First-principles data

[r2SCAN] SrAuIn (Pnma, #62): In a-axis RMS displacement at 298 K = 0.115 Å, square root of the b-axis mean-square displacement of In at 298 K = 0.105 Å, rms displacement of In along c at 298 K = 0.104 Å
[r2SCAN] InB4O7 (Pmn2_1, #31): In a-axis RMS displacement at 298 K = 0.081 Å, square root of the b-axis mean-square displacement of In at 298 K = 0.100 Å, rms displacement of In along c at 298 K = 0.084 Å, B a-axis RMS displacement at 298 K = 0.059 Å, square root of the b-axis mean-square displacement of B at 298 K = 0.061 Å, rms displacement of B along c at 298 K = 0.059 Å
[r2SCAN] MgTi2O5 (Cmc2_1, #36): Mg a-axis RMS displacement at 298 K = 0.067 Å, square root of the b-axis mean-square displacement of Mg at 298 K = 0.068 Å, rms displacement of Mg along c at 298 K = 0.082 Å, Ti a-axis RMS displacement at 298 K = 0.064 Å, square root of the b-axis mean-square displacement of Ti at 298 K = 0.069 Å, rms displacement of Ti along c at 298 K = 0.064 Å
[r2SCAN] CaPd2As2 (I4/mmm): rms displacement of Ca along c at 298 K = 0.110 Å, rms thermal displacement of Ca atoms normal to the c axis at 298 K = 0.110 Å, rms displacement of Pd along c at 298 K = 0.133 Å, rms thermal displacement of Pd atoms normal to the c axis at 298 K = 0.125 Å, rms displacement of As along c at 298 K = 0.096 Å, rms thermal displacement of As atoms normal to the c axis at 298 K = 0.108 Å